Computed values

compound & system & functional & remark & result \\
\hline
heavily doped InSb (F-43m) with 1.56% substitution of In by Sn ([Sn] = 2.3×10²⁰ cm⁻³) & r2SCAN+rVV10 cell dimensions of the dopant-free crystal, periodic dopants in the neutral charge state, local point group -43m & r2SCAN meta-GGA & not checked against measurements & average Sn nearest-neighbor distance 2.854 Å; displacement of the Sn atom from its ideal lattice site 0.00 Å; mean undoped-host bond length at the substitution site 2.824 Å \\
γ-InSe (R3m) with Sn on 6.25% of the In sites (1.1×10²¹ cm⁻³) & bulk layered crystal, periodic array of neutral dopants, site beside 3 Se and 1 In (in its layer's upper half, along z), at the undoped r2SCAN+rVV10 lattice, site symmetry 3m & r²SCAN+rVV10 & not checked against measurements; another form is close in energy, and other methods may prefer it & average Sn nearest-neighbor distance 2.765 Å; shortest bond length around Sn 2.691 Å; largest first-shell Sn–neighbor separation 2.988 Å; displacement of the Sn atom from its ideal lattice site 0.18 Å; mean undoped-host bond length at the substitution site 2.680 Å; average linear lattice strain if the cell were allowed to relax 0.253 % \\